## NiAs-type molybdenum mononitride (P63/mmc, no. 194)
derived from LDA and from the RPA on formation and cohesion (on PBE's orbitals) results
random-phase approximation (RPA) correction to the energy of formation: 0.43 eV/atom

## fcc nickel hydride
derived from r2SCAN and from the RPA on formation and cohesion (on PBE's orbitals) results
random-phase approximation (RPA) correction to the energy of formation: 0.07 eV/atom